Simulation summary

Compound & Space group & Method & Result \\
\hline
Ti$_2$NbBa$_3$O$_9$ & P-3m1, trigonal & PBEsol+DMFT & largest paramagnetic-state d-shell local moment at long times 0.126 μ_B; highest instantaneous on-site magnetic moment of the d electrons 1.416 μ_B \\
Ti4WMn5 & P4/mmm & MACE-MPA-0 (machine-learned potential) & lowest zone-center optical phonon frequency (negative if imaginary) 56.81 cm-1 \\